Computed values

## (110) CuNiFeCr surface in P4mm, no. 99, t_film = 6.9 Å
DFT (PBEsol) results
remark: doubtful
net spin moment: 0.72 Bohr magnetons per atom

## FeNi, (110)-oriented film, ca. 10 Å thick
DFT (PBE) results
net spin moment: 1.67 Bohr magnetons per atom

## (110) L21 Co₂CrSi surface, t_film = 3.9 Å
optB88-vdW results
net spin moment: 0.61 Bohr magnetons per atom

## SnNiBr₆ in R3, no. 146, ultrathin sheet, 1-layer slab
rev-vdW-DF2 results
net spin moment: 0.25 Bohr magnetons per atom